1. single Cu adatom on a free-standing pristine GaSe monolayer: rev-vdW-DF2 on r2SCAN+rVV10 geometries (remark: not checked against measurements) penetration barrier through the sheet from the most stable site 0.77 eV